Simulation summary

| Formula | System | Functional | Ionization energy [eV] |
|---|---|---|---|
| Bi$_{2}$S$_{3}$ | sheet | GGA-PBEsol | 6.4 |